According to r2SCAN on r2SCAN+rVV10 geometries, a Cl atom (bonded to Si of the surface; 1.6 Å above the adsorbate-free surface's top heavy atom) of reacted InCl3 (split into In (on Si) and 3 × Cl (on Si)) on clean Si(100)-p(2×2) surface with asymmetric dimers (coverage 0.85 per nm²) (remark: other products may be lower) has a ground-state q_Bader(Cl) of -0.77 e, a Q_Bader of Cl (final state, incl. core-hole charge) of -0.03 e and a number of electrons gained by the adsorbate on core-hole formation from Bader analysis, which overestimates the charge transfer of 0.19.

At the r2SCAN on r2SCAN+rVV10 geometries level, a Cl atom (bonded to Ti) of intact adsorbed TiCl4 on bare Ir(111) (coverage 0.98 per nm²) shows a ground-state q_Bader(Cl) of -0.55 e, a Q_Bader of Cl (final state, incl. core-hole charge) of 0.04 e and a number of electrons gained by the adsorbate on core-hole formation from Bader analysis, which overestimates the charge transfer of 0.67.

At the r2SCAN on r2SCAN+rVV10 geometries level, a Cl atom (in Cl3OW; bonded to W) of reacted WOCl4 (split into Cl3OW (on Al and Ru) and Cl (on Al and Ru)) on bare RuAl(110) (coverage 1.00 per nm²) (remark: other products may be lower) shows a ground-state q_Bader(Cl) of -0.53 e, a Q_Bader of Cl (final state, incl. core-hole charge) of 0.04 e and a number of electrons gained by the adsorbate on core-hole formation from Bader analysis, which overestimates the charge transfer of 0.85.

According to DFT-r2SCAN, one Cl atom captured by the Al monovacancy in ScAl (space group Pm-3m, #221) (Cl next to 1 Al and 4 Sc) has a Bader charge on Cl of -1.15 e and a Cl Bader volume of 20.8 Å3.

At the r2SCAN on r2SCAN+rVV10 geometries level, a Cl atom (in C2H5Cl3Mo; bonded to Mo; one of 2 alike) of the adsorbed product of the step O-MoCl4* + BEt3 → O-MoEtCl3* + BEt2Cl (earlier: MoCl5 binds at O-H and loses Cl as HCl) on SiO2(101) (α-cristobalite, single SiOH: 4.9 nm⁻²) (coverage 0.61 per nm²) (remark: the product may have lower forms) shows a ground-state q_Bader(Cl) of -0.51 e, a Q_Bader of Cl (final state, incl. core-hole charge) of 0.09 e and a number of electrons gained by the adsorbate on core-hole formation from Bader analysis, which overestimates the charge transfer of 0.16.

At the r2SCAN on r2SCAN+rVV10 geometries level, a Cl atom (bonded to Si of the surface) of reacted SiHCl3 (split into Cl2HSi (on Ge) and Cl (on Si)) on bare Si0.5Ge0.5(100), with buckled dimers (p(2×2)) (coverage 0.82 per nm²) (remark: one random arrangement of the alloy; other products may be lower) shows a ground-state q_Bader(Cl) of -0.76 e, a Q_Bader of Cl (final state, incl. core-hole charge) of -0.03 e and a number of electrons gained by the adsorbate on core-hole formation from Bader analysis, which overestimates the charge transfer of 0.19.

At the r2SCAN on r2SCAN+rVV10 geometries level, a Cl atom (in Cl2Si; bonded to Si) of reacted SiHCl3 (split into Cl2Si (on Co), H (on Co) and Cl (on Co)) on clean Co(0001) (coverage 1.19 per nm²) (remark: other products may be lower) shows a ground-state q_Bader(Cl) of -0.73 e, a Q_Bader of Cl (final state, incl. core-hole charge) of -0.07 e and a number of electrons gained by the adsorbate on core-hole formation from Bader analysis, which overestimates the charge transfer of 0.84.

At the DFT-r2SCAN level, Cl trapped at a vacancy of Ni in Ni3Al (space group Pm-3m) (Cl next to 4 Ni and 4 Al) (remark: run without spin, though r2SCAN would give the crystal moments) shows a Bader charge on Cl of -0.74 e and a Cl Bader volume of 14.5 Å3.

According to r2SCAN on r2SCAN+rVV10 geometries, a Cl atom (bonded to Al) of intact adsorbed AlCl on bare Cu(111) (coverage 1.14 per nm²) has a ground-state q_Bader(Cl) of -0.80 e, a Q_Bader of Cl (final state, incl. core-hole charge) of -0.08 e and a number of electrons gained by the adsorbate on core-hole formation from Bader analysis, which overestimates the charge transfer of 0.83.

At the r2SCAN on r2SCAN+rVV10 geometries level, a Cl atom (bonded to Ti of the surface; one of 3 alike) of reacted Si2Cl6 (split into Cl2Si2 (on Si and Ti), 3 × Cl (on Ti) and Cl (on Si and Ti)) on bare C54-TiSi2(001) (coverage 0.64 per nm²) (remark: the thin slab distorts; the surface is metastable, as it has a lower form; other products may be lower) shows a ground-state q_Bader(Cl) of -0.61 e, a Q_Bader of Cl (final state, incl. core-hole charge) of -0.02 e, a number of electrons gained by the adsorbate on core-hole formation from Bader analysis, which overestimates the charge transfer of 0.59 and an initial-state ΔBE(Cl 2p3/2) range across like atoms (max − min) of 0.06 eV.

At the r2SCAN on r2SCAN+rVV10 geometries level, a Cl atom (in BCl2; bonded to B, and to Ni of the surface) of reacted BCl3 (split into BCl2 (on Ni and Si) and Cl (on Si)) on clean NiSi(010) (Pnma setting, b the shortest axis) (coverage 0.89 per nm²) (remark: the thin slab distorts; the surface is metastable, as it has a lower form; other products may be lower) shows a ground-state q_Bader(Cl) of -0.64 e, a Q_Bader of Cl (final state, incl. core-hole charge) of -0.06 e and a number of electrons gained by the adsorbate on core-hole formation from Bader analysis, which overestimates the charge transfer of 0.81.

According to r2SCAN on r2SCAN+rVV10 geometries, a Cl atom (in Cl2Si; bonded to Si; one of 2 alike) of reacted SiHCl3 (split into Cl2Si (on Co and Si), H (on Si) and Cl (on Co and Si)) on adsorbate-free CoSi2(111) cut to expose an intact Si-Co-Si sandwich layer (coverage 0.91 per nm²) (remark: other products may be lower) has a ground-state q_Bader(Cl) of -0.73 e, a Q_Bader of Cl (final state, incl. core-hole charge) of -0.05 e, a number of electrons gained by the adsorbate on core-hole formation from Bader analysis, which overestimates the charge transfer of 0.62 and an initial-state ΔBE(Cl 2p3/2) range across like atoms (max − min) of 0.09 eV.

At the r2SCAN on r2SCAN+rVV10 geometries level, a Cl atom (bonded to Hf; accepting an H bond from O) of intact adsorbed HfCp2Cl2 on amorphous Al2O3 with 7.2 OH per nm² (coverage 0.90 per nm²) (remark: one small patch, and a learned potential made the glass; the surface is metastable, as it has a lower form) shows a ground-state q_Bader(Cl) of -0.70 e, a Q_Bader of Cl (final state, incl. core-hole charge) of 0.03 e and a number of electrons gained by the adsorbate on core-hole formation from Bader analysis, which overestimates the charge transfer of 0.09.

According to r2SCAN on r2SCAN+rVV10 geometries, a Cl atom (bonded to Si) of intact adsorbed SiCl4 on bare Rh(111) (coverage 1.01 per nm²) (remark: at best metastable, as a reacted form is lower; a charge-transfer final state, so the main line may lie higher) has a Q_Bader of Cl (final state, incl. core-hole charge) of -0.11 e and a number of electrons gained by the adsorbate on core-hole formation from Bader analysis, which overestimates the charge transfer of 0.70.

According to r2SCAN on r2SCAN+rVV10 geometries, a Cl atom (bonded to B, and to Hf of the surface; one of 2 alike) of intact adsorbed BCl3 on clean (-111) face of HfO2 in the monoclinic phase (coverage 0.76 per nm²) has a ground-state q_Bader(Cl) of -0.68 e, a Q_Bader of Cl (final state, incl. core-hole charge) of 0.02 e, a number of electrons gained by the adsorbate on core-hole formation from Bader analysis, which overestimates the charge transfer of 0.20 and an initial-state ΔBE(Cl 2p3/2) range across like atoms (max − min) of 0.17 eV.

According to r2SCAN on r2SCAN+rVV10 geometries, a Cl atom (in Cl2Si; bonded to Si; one of 2 alike) of the adsorbed product of the step N-SiCl3* + H → N-SiCl2* + HCl (earlier: SiCl4 binds at N-H and loses Cl as HCl) on β-Si3N4(0001) surface with 6.0 NH2 and 6.0 NH groups per nm² (coverage 0.67 per nm²) (remark: the product may have lower forms) has a ground-state q_Bader(Cl) of -0.76 e, a Q_Bader of Cl (final state, incl. core-hole charge) of -0.01 e, a number of electrons gained by the adsorbate on core-hole formation from Bader analysis, which overestimates the charge transfer of 0.25 and an initial-state ΔBE(Cl 2p3/2) range across like atoms (max − min) of 0.07 eV.